| formula | symmetry | method | theoretical energy gap [eV] |
|---|---|---|---|
| cubic Zn3PbSe4 | Pm-3m | HISS | 0.00 |